Computed values

Within GGA-PBEsol, RbBiS2 in R3m, rhombohedral is found to have a CBM effective mass of 0.22 m_e. Cu3NbSeTe3 in R3m was studied in r²SCAN, where its CBM effective mass equals 0.98 m_e. ordered SrS0.25Se0.75 in P4/mmm, tetragonal was studied in r²SCAN-L (remark: doubtful), where its CBM effective mass equals 0.42 m_e. K2CdSnCl6 in R3, rhombohedral was studied in r²SCAN+D3(BJ), where its CBM effective mass equals 0.47 m_e. Within HSE06+D3, silicon(IV) selenide (SiSe2) in P-3m1, trigonal is found to have a CBM effective mass of 0.32 m_e. Within HISS, Na2ThSb2 in P-3m1, trigonal is found to have a CBM effective mass of 0.59 m_e. tetragonal strontium nickel tungstate (+2% uniaxial strain along [001], other dimensions held) was studied in mBJ (remark: doubtful), where its CBM effective mass equals 1.97 m_e. ordered In0.5Ga0.5P0.5As0.5 in Pmm2, orthorhombic (+1.6% biaxial strain in the (001) plane) was studied in r²SCAN, where its CBM effective mass equals 0.05 m_e. Ga2ScB3N6 in P-62m, hexagonal was studied in rev-vdW-DF2 (remark: doubtful: it relaxed to a cell whose proportions differ from the given one's by over 8%), where its CBM effective mass equals 0.61 m_e. Pb3MoO6 in C2/m, monoclinic was studied in MS2, where its CBM effective mass equals 0.62 m_e. Within r²SCAN+D3(BJ), C6H4Br2O2Te in Pc (on the lattice of C6H4Br2O2Se) is found to have a CBM effective mass of 1.73 m_e. Within GGA-PBEsol, ordered In0.2Al0.8As0.8Sb0.2 in R3m, rhombohedral (+0.5% biaxial strain in the (0001) plane) is found to have a CBM effective mass of 0.07 m_e. NaSbV4O12 in P-1, triclinic (+1% biaxial strain in the (001) plane) was studied in vdW-DF-cx, where its CBM effective mass equals 3.36 m_e. Within HSE06+D3, N2O in Pnma (remark: doubtful: the differences between the cells may be largely numerical noise or rounding) is found to have a CBM effective mass of 1.62 m_e. ordered In0.125Ga0.875Se0.875S0.125 in P3m1, trigonal was studied in PBEsol+D3, where its CBM effective mass equals 0.12 m_e. Cu2ZnSiSe2Te2 in C2, monoclinic was studied in PBEsol+U, where its CBM effective mass equals 0.10 m_e.